Simulation summary

transition-state theory on rev-vdW-DF2//r2SCAN+rVV10 gives the reaction Mo(NtBu)2(NMe2)2 → Mo(NtBu)(NMe2)2* + NtBu* (Mo(NtBu)2(NMe2)2 = bis(tert-butylimido)bis(dimethylamido)molybdenum) at a full inhibitor layer of ethanol (bound by EtOH → C2H5O* + ½ H2; 6.7 per nm²) on bare W(110) (1.48 nm² cell, gas at 10 Pa) (remark: not checked against measurements; a structure isn't fully relaxed; from a constrained structure, not a true saddle; its electronic state is in doubt; the inhibitors move aside, over an unknown barrier; with estimated vibrations) a log10 k_fwd (k_fwd in s⁻¹, adsorbed reactant) at 250 °C of -65.5. transition-state theory on optB88-vdW//r2SCAN+rVV10 gives the reaction [C5H13O2Si]* + Ru(tmm)(CO)3 → [C5H13O2Si]Ru(tmm)(CO)2* + CO (Ru(tmm)(CO)3 = tricarbonyl(trimethylenemethane)ruthenium) at a full inhibitor layer of trimethoxy(propyl)silane (bound by Si(nPr)(OMe)3 + H* → SiC5H13O2* + CH4O; 2.0 per nm²) on W native oxide, modeled as a-WO₃ with 4.1 OH/nm² (surface cell area 1.46 nm², p = 10 Pa) (remark: not checked against measurements; an unconfirmed saddle; one patch of a glass that a learned potential made; with estimated vibrations) a log10 k_fwd (k_fwd in s⁻¹, adsorbed reactant) at 250 °C of -5.0. transition-state theory on ωB97M-V//r2SCAN+rVV10 predicts that the reaction N-H* + Ru(PhEt)(Et-chd) → N-Ru(Et-chd)(PhEt·H)* (Ru(PhEt)(Et-chd) = (1-ethyl-1,4-cyclohexadiene)(ethylbenzene)ruthenium) at a full inhibitor layer of acetic acid (bound by AcOH + NH2* → C2H3O2* + NH3; 4.3 per nm²) on amorphous Si3N4 with 4.3 NH2 and 4.3 NH per nm² (1.16 nm² cell, gas at 10 Pa) (remark: not checked against measurements; crowded by its periodic images; its edge-sharing tetrahedra may be unusually reactive; one patch of a glass that a learned potential made; the slab has a lower form; with estimated vibrations) has a log10 k_fwd (k_fwd in s⁻¹, adsorbed reactant) at 250 °C of -21.2. transition-state theory on ωB97M-V//r2SCAN+rVV10 gives the reaction aniline → NHPh* + H* (by N-H scission) on non-crystalline Al₂O₃ with an areal fluorine density of 7.2 atoms nm⁻² (surface cell area 1.11 nm², p = 10 Pa) (remark: r2SCAN+rVV10 missed its lab check on sticking probabilities; includes a rearrangement of the surface; one patch of a glass that a learned potential made; the slab has a lower form; with estimated vibrations) a log10 k_fwd (k_fwd in s⁻¹, adsorbed reactant) at 250 °C of -5.1. transition-state theory on HSE06-D3(BJ)//r2SCAN+rVV10 gives the reaction [C2H5O]* + MoCl5 → Cl* + [C2H5O]MoCl4 at a full inhibitor layer of ethanol (bound by EtOH + OH* → C2H5O* + H2O; 5.9 per nm²), less one molecule per cell, on amorphous HfO2 with 6.7 OH per nm² (1.19 nm² cell, gas at 10 Pa) (remark: not checked against measurements; a structure isn't fully relaxed; from a constrained structure, not a true saddle; its electronic state is in doubt; one patch of a glass that a learned potential made; the top may be a constrained point on the way into the layer; with estimated vibrations) a log10 k_fwd (k_fwd in s⁻¹, adsorbed reactant) at 400 °C of 7.2. transition-state theory on rev-vdW-DF2//r2SCAN+rVV10 predicts that the reaction O-[C3H9Si]* + Ir(acac)3 → O-Ir(acac)2* + [C3H9Si]acac (Ir(acac)3 = tris(acetylacetonato)iridium) at a full inhibitor layer of (dimethylamino)trimethylsilane (bound by SiMe3(NMe2) + H* → SiC3H9* + C2H7N; 0.7 per nm²) on methylated amorphous SiO2 (a model of SiOCH), with 2.8 Si-CH3 and 1.4 OH per nm² (1.45 nm² cell, gas at 10 Pa) (remark: not checked against measurements; crowded by its periodic images; from a constrained structure, not a true saddle; one patch of a glass that a learned potential made; the slab may have a lower form; with estimated vibrations) has a log10 k_fwd (k_fwd in s⁻¹, adsorbed reactant) at 250 °C of -30.5. transition-state theory on optB88-vdW//r2SCAN+rVV10 predicts that the reaction MoO2(acac)2 → MoO(acac)2* + O* (MoO2(acac)2 = bis(acetylacetonato)dioxomolybdenum) at a full inhibitor layer of bis(dimethylamino)dimethylsilane (bound by SiMe2(NMe2)2 → SiC6H17N2* + ½ H2; 2.0 per nm²) on bare molybdenum(110) (surface cell area 1.54 nm², p = 10 Pa) (remark: not checked against measurements; from a constrained structure, not a true saddle; the adsorbed precursor is ionized, so this holds only at about one per cell; the inhibitors move aside, over an unknown barrier; the rate leaves out the wait in a deeper state, so may be far too fast; the top may be a constrained point on the way into the layer; with estimated vibrations) has a log10 k_fwd (k_fwd in s⁻¹, adsorbed reactant) at 250 °C of -1.5. transition-state theory on optB88-vdW//r2SCAN+rVV10 predicts that the reaction HfCp(NMe2)3 → Hf(NMe2)3* + C5H5* (HfCp(NMe2)3 = (cyclopentadienyl)tris(dimethylamido)hafnium) on bare cobalt(0001) (surface cell area 0.84 nm², p = 10 Pa) (remark: r2SCAN+rVV10 missed its lab check on sticking probabilities; crowded by its periodic images; from a constrained structure, not a true saddle; with estimated vibrations) has a log10 k_fwd (k_fwd in s⁻¹, adsorbed reactant) at 250 °C of 11.5. transition-state theory on ωB97M-V//r2SCAN+rVV10 gives the reaction B2H6 → B2H5* + H* (opening one of the surface's Si-Si bonds) on H-passivated Si(110) with a single H bonded to every outermost Si atom (surface cell area 1.25 nm², p = 10 Pa) (remark: r2SCAN+rVV10 missed its lab check on sticking probabilities; with estimated vibrations) a log10 k_fwd (k_fwd in s⁻¹, adsorbed reactant) at 250 °C of -16.0. transition-state theory on rev-vdW-DF2//r2SCAN+rVV10 predicts that the reaction MoO2Cl2 → MoO2Cl* + Cl* at a full inhibitor layer of aniline (bound by aniline + OH* → C6H6N* + H2O; 4.3 per nm²) on amorphous InGaZnO₄ with 6.9 OH/nm² (surface cell area 1.16 nm², p = 10 Pa) (remark: not checked against measurements; an unconfirmed saddle; one patch of a glass that a learned potential made; the slab has a lower form; with estimated vibrations) has a log10 k_fwd (k_fwd in s⁻¹, adsorbed reactant) at 400 °C of 6.9. transition-state theory on optB88-vdW//r2SCAN+rVV10 gives the reaction BuSH → C4H9S* + H* (by C-H scission; BuSH = butanethiol) on bare NiSi(010), in the setting Pnma, whose b is the shortest axis (1.13 nm² cell, gas at 10 Pa) (remark: r2SCAN+rVV10 missed its lab check on sticking probabilities; the slab has a lower form; with estimated vibrations) a log10 k_fwd (k_fwd in s⁻¹, adsorbed reactant) at 250 °C of 2.6. transition-state theory on optB88-vdW//r2SCAN+rVV10 predicts that the reaction O-H* + MoOF4 → O-MoF4(OH)* on TiN(111) ending in a complete oxygen layer at the would-be nitrogen sites, with every third O atom bonded to H (surface cell area 0.93 nm², p = 10 Pa) (remark: r2SCAN+rVV10 missed its lab check on sticking probabilities; crowded by its periodic images; the adsorbed molecule is an ion) has a log10 k_fwd (k_fwd in s⁻¹, adsorbed reactant) at 250 °C of 9.3.